At the ωB97M-V without VV10//ωB97X-D3(BJ) level, gaseous AsOCl2 (name: dichlorooxoarsenic) shows a dipole moment of 2.06 D.

At the PBE0-D3(BJ) level, gaseous ZnCl(OSiMe3) shows a dipole moment of 1.29 D, a HOMO energy of -7.95 eV, a computed HOMO-LUMO gap of 6.65 eV, a zero-point energy of 305.3 kJ/mol, a standard entropy at 298 K of 453 J/(mol K) and a harmonic wavenumber of the strongest infrared band of 1007 cm-1.